First-principles data

| formula | case | theory | remark | result |
|---|---|---|---|---|
| Ru(0001), with a quarter layer of O in hcp hollows (2×2) | reaction MoO2Cl2 → MoO2Cl* + Cl* (dissociative adsorption), 1.01 nm² cell | r2SCAN+rVV10 | not checked against measurements | ΔE_rxn from the separated reactants to the product -2.50 eV; E_rxn at the most stable site found (product vs. separated reactants) -2.71 eV |
| Mo(110) with 5.4 Cl/nm² on the terrace | etch step *MoOCl3 + *Cl → MoOCl4(g) (the Mo is an adatom, and takes Cl from the terrace), 1.12 nm² cell | rev-vdW-DF2//r2SCAN+rVV10 | not checked against measurements | reaction energy to the separated products 5.63 eV; reaction energy to the adsorbed product in its lowest form found 0.26 eV; energy to desorb the gaseous product from its lowest-energy adsorbed form found 5.36 eV |